Crystal  Space group  Theory  Holes' deformation potential [eV]
monoclinic aluminium selenide  Cc, monoclinic  strained cells' levels (r²SCAN, without spin-orbit coupling)  1.3